DFT results

When the (V_O + F) complex near the SiO2/Si0.75Ge0.25(001) interface with Si0.75Ge0.25 coherently strained to Si (at a depth of 5.6 Å in amorphous SiO2 from interface 1) is calculated with DFT (r2SCAN) (remark: one site in one model; the same calculation in HSE06 missed its lab check), the trap energy ET − EV for the +1/0 transition, with respect to the Si0.75Ge0.25 valence band is 0.48 eV.